Simulation summary

Mn2SeTe (space group Pmmn, orthorhombic) by LAK (remark: not the ground state) → magnetic moment per atom 2.5 μB/atom
L12 triiron aluminide by PBEsol → magnetic moment per atom 1.7 μB/atom; vs measured: Fe3Al (Fm-3m): saturation moment per atom = 1.3 μB
NaMoTl2F6 (space group Fm-3m, cubic) by mBJ → magnetic moment per atom 0.3 μB/atom
MnFe2Ni8 (space group C2/m, monoclinic), uniaxial strain ε = +3.6% along [100] by PBEsol → magnetic moment per atom 1.2 μB/atom
MgVO3 (space group Cmcm, orthorhombic), (100)-plane biaxial strain: +0.8% by HSE06 → magnetic moment per atom 0.2 μB/atom
TiV2S6 (space group P-31m, trigonal) by HSE06 → magnetic moment per atom 0.2 μB/atom
BaMn2NP (space group Cmcm, orthorhombic), at p = 5 GPa by PBEsol (remark: not the ground state) → magnetic moment per atom 0.4 μB/atom
UPdIn (space group P-62m) by BEEF-vdW → magnetic moment per atom 0.9 μB/atom; vs measured: saturation moment per atom = 0.1 μB (ZrNiAl type, single crystal, square-up +-++- structure below 8.5 K, neutron diffraction)